DFT results

## free-standing HfO₂ slab (parent phase: monoclinic P21/c, orientation: (001), cation layers: 7), unpassivated
r2SCAN+rVV10 results
remark: not checked against measurements
ECoN in cation layer 1 from the surface (mean of both sides): 4.9
ECoN in cation layer 2 from the surface (mean of both sides): 6.4
ECoN in cation layer 3 from the surface (mean of both sides): 6.6
ECoN in cation layer 4 from the surface (mean of both sides): 6.7

## a free-standing (111) film of 5 cation layers cut from polar orthorhombic (Pca21) Hf0.5Zr0.5O2, polar axis c, Hf and Zr in alternate planes, with 1 × (3 O replaced by 2 N) on each face per 45 Å² cell
r2SCAN+rVV10 results
remark: not checked against measurements
effective coordination number (ECoN) of cation layer 1 from the positive polar face: 5.3
effective coordination number (ECoN) of cation layer 2 from the positive polar face: 6.4
effective coordination number (ECoN) of cation layer 3 from the positive polar face: 6.5
effective coordination number (ECoN) of cation layer 4 from the positive polar face: 6.5
effective coordination number (ECoN) of cation layer 5 from the positive polar face: 5.5